Calculated properties

DFT (r2SCAN) gives the (010) surface of MgCdSe2 (space group Pna21) a surface energy γ of 0.42 J m⁻².

vdW-DF3-opt2 gives trigonal Pt2InSe3 (platinum indium selenide) (space group #164) a crystallographic density D_x of 9.55 g cm⁻³, an energy relative to the most stable decomposition products of -12 meV per atom and a Fermi-level density of states of 0.23 per eV per atom.

DFT (r2SCAN) gives SrCaTiNbO6 (space group F-43m) a crystallographic density D_x of 4.91 g cm⁻³, an energy relative to the most stable decomposition products of 49 meV per atom, a cohesive energy of the solid of 6.45 eV atom⁻¹ and a Fermi-level density of states of 0.21 per eV per atom.

r2SCAN+rVV10 predicts that tetragonal intermetallic PrNi2Sn2 (space group #139) has a crystallographic density D_x of 8.17 g cm⁻³, an energy relative to the most stable decomposition products of 49 meV per atom and a Fermi-level density of states of 0.67 per eV per atom.

DFT (r2SCAN) gives monoclinic ordered CuAlTe1.5Se0.5 (110) (space group #5) a surface energy γ of 0.41 J m⁻².

DFT (r2SCAN) predicts that monoclinic VP2 (vanadium phosphide) (space group #12) has a bulk modulus of 160 GPa.

r2SCAN+rVV10 predicts that the (100) facet of orthorhombic Mg2ZnTe3 (magnesium zinc telluride) (space group #36) has a surface energy γ of 0.40 J m⁻².

DFT (r2SCAN) predicts that SrPtZn4 (space group P-6m2) has a spin polarization of the current (negative for minority spin) of 0.00 %, a smallest principal plasma frequency of 4.75 eV, a maximum plasma frequency over all directions of 6.96 eV, a resistivity–mean free path product of 11.7 10⁻¹⁶ Ω m², a best-axis ρλ product of 8.0 10⁻¹⁶ Ω m² and a resistivity times electron mean free path along the axis where the product is largest of 15.4 10⁻¹⁶ Ω m².

DFT (r2SCAN) predicts that the (111) surface of NbNiGe2 (space group P4/nmm) has a WF of 4.57 eV.

DFT (r2SCAN) predicts that the (211) facet of tetragonal YCo9Si2 (yttrium cobalt silicide) (space group #141) has a surface energy γ of 2.17 J m⁻².

r2SCAN+rVV10 gives Ca2SiSe4 (space group Pnma) a bulk modulus of 40 GPa.

DFT (r2SCAN) predicts that Ba3V2O7 (space group I4/mmm) (remark: the magnetic order is undecided) has a maximum magnetic moment on an individual atom of 0.83 Bohr magnetons, a μ_0M_s of 0.14 T and an energy advantage of parallel spin alignment over the best alternative arrangement of 0.0 meV per magnetic atom.

DFT (r2SCAN) predicts that monoclinic intermetallic Ti4V3 (211) (space group #11) has a surface energy γ of 2.09 J m⁻².

hybrid DFT (HSE06) predicts that orthorhombic Li5BiS4 (lithium bismuth sulfide) (space group #71) has a magnetization M of 0.00 Bohr magnetons per atom.

DFT (r2SCAN) predicts that cubic Sc4GeSe3 (space group #221) has a volume per atom of 20.5 Å^3/atom.

r2SCAN+rVV10 gives monoclinic Cu2ZnSnTe3S (space group #8) a volume-normalized absorption cross-section of a small spherical particle in water, averaged over λ = 400–700 nm of 7.2 μm² per μm³.